Computed values

| crystal | case | theory | remark | quadrupole coupling C_Q of ⁶⁷Zn [MHz] |
|---|---|---|---|---|
| amorphous oxide of In and Zn in the atomic ratio 1:2 | Zn atom (bonded to 4 O at 1.94 to 2.27 Å), defect-free, quenched sample 3 | r²SCAN with semicore states | such values missed their lab check; a learned potential made the glass | 36.4 |
| amorphous In-Ga-Zn oxide (In:Ga:Zn = 2:1:3) | Zn atom (bonded to 4 O; 3.53 Å from the defect) at an O vacancy holding two H (charge 0; as two H on metals; the missing O was bonded to 4 In; nearest metals In at 2.2 Å, In at 2.3 Å, In at 2.4 Å, In at 2.8 Å and Zn at 3.0 Å) | HSE06 on r²SCAN geometries | such values missed their lab check; a learned potential made the glass | 10.7 |